Calculated properties

SF4 adsorbed on Si(100)-(2×1), with one OH and one H on each dimer, and every OH on the same side of the row, coverage 0.85 per nm², intact; r2SCAN+rVV10 (remark: not checked against measurements; at best metastable, as a reacted form is lower in r2SCAN+rVV10); E$_{ads}$ (negative for stable adsorption): -0.52 eV
AsH$_{3}$ on α-quartz SiO$_{2}$(0001) with 9.7 geminal silanols per nm², molecular adsorption, coverage 0.70 nm⁻²; RPBE-D3//r2SCAN+rVV10 (remark: the same calculation in r2SCAN+rVV10 missed its lab check); E$_{ads}$ (negative for stable adsorption): -0.20 eV